Cl on O's site in amorphous In-Ga oxide (In:Ga = 1:5), mean over sites / HISS + transition-state theory with r²SCAN prefactors (remark: a learned potential made the glass; not checked against measurements; a lower hop is often missed; one hop doesn't show how mobile it is) / log10 of the lowest-barrier hop's rate per second (charge +1, Cl moves to another place, at 100 °C): -17.4 / log10 of the lowest-barrier hop's rate per second (charge +1, Cl moves to another place, at 250 °C): -8.7 / log10 of the lowest-barrier hop's rate per second (charge +1, Cl moves to another place, at 400 °C): -3.8
O-site F dopant in amorphous InGaZnO (In/Ga/Zn = 5/1/6), averaged over sites / DD-PBE0 + transition-state theory with r²SCAN prefactors (remark: a learned potential made the glass; not checked against measurements; a lower hop is often missed; one hop doesn't show how mobile it is) / log10 of the lowest-barrier hop's rate per second (charge +1, F moves to another place, at 100 °C): -10.9 / log10 of the lowest-barrier hop's rate per second (charge +1, F moves to another place, at 250 °C): -4.2 / log10 of the lowest-barrier hop's rate per second (charge +1, F moves to another place, at 400 °C): -0.4
oxygen vacancy in amorphous mixed In–Ti oxide, metal ratio In:Ti = 5:1, averaged over sites / HSE06 + transition-state theory with r²SCAN prefactors (remark: a learned potential made the glass; not checked against measurements) / log10 of the lowest-barrier hop's rate per second (charge +2, the vacancy moves, at 100 °C): 5.5 / log10 of the lowest-barrier hop's rate per second (charge +2, the vacancy moves, at 250 °C): 7.6
one H atom captured in an O vacancy in a-InAlZnO_x (In:Al:Zn = 3:1:2), averaged over sites / DD-PBE0 + transition-state theory with r²SCAN prefactors (remark: a learned potential made the glass; not checked against measurements; in r2SCAN it would probably ionise first at some sites) / log10 of the lowest-barrier hop's rate per second (charge +1, from H on metal to a hydroxyl, at 100 °C): 0.3 / log10 of the lowest-barrier hop's rate per second (charge +1, from H on metal to a hydroxyl, at 250 °C): 3.9 / log10 of the lowest-barrier hop's rate per second (charge +1, from H on metal to a hydroxyl, at 400 °C): 6.0
interstitial chlorine in amorphous indium zinc oxide (In:Zn = 1:2), averaged over sites / HISS + transition-state theory with r²SCAN prefactors (remark: a learned potential made the glass; not checked against measurements; a lower hop is often missed; one hop doesn't show how mobile it is) / log10 of the lowest-barrier hop's rate per second (charge -1, Cl moves to another place, at 100 °C): -1.5 / log10 of the lowest-barrier hop's rate per second (charge -1, Cl moves to another place, at 250 °C): 2.5 / log10 of the lowest-barrier hop's rate per second (charge -1, Cl moves to another place, at 400 °C): 4.7
low-density amorphous InGaZnO$_4$ (mass density 5.53 g/cm³) containing an H_i defect, averaged over sites / HSE06 (relaxed in HSE06) + transition-state theory with r²SCAN prefactors (remark: a learned potential made the glass; not checked against measurements; leaves out hops that are too fast for the theory, which lowers the mean) / log10 of the lowest-barrier hop's rate per second (charge +1, the proton moves to another O, at 400 °C): 7.8
O-site F dopant in amorphous InGaZnO (In/Ga/Zn = 2/3/1), averaged over sites / DD-PBE0 + transition-state theory with r²SCAN prefactors (remark: a learned potential made the glass; not checked against measurements; a lower hop is often missed; one hop doesn't show how mobile it is) / log10 of the lowest-barrier hop's rate per second (charge +1, F moves to another place, at 100 °C): -8.6 / log10 of the lowest-barrier hop's rate per second (charge +1, F moves to another place, at 250 °C): -2.4 / log10 of the lowest-barrier hop's rate per second (charge +1, F moves to another place, at 400 °C): 1.0
O-site F dopant in amorphous InGaZnO (In/Ga/Zn = 2/1/3), averaged over sites / HSE06 (relaxed in HSE06) + transition-state theory with r²SCAN prefactors (remark: a learned potential made the glass; not checked against measurements; a lower hop is often missed; one hop doesn't show how mobile it is) / log10 of the lowest-barrier hop's rate per second (charge +1, F moves to another place, at 100 °C): -12.9 / log10 of the lowest-barrier hop's rate per second (charge +1, F moves to another place, at 250 °C): -5.6 / log10 of the lowest-barrier hop's rate per second (charge +1, F moves to another place, at 400 °C): -1.6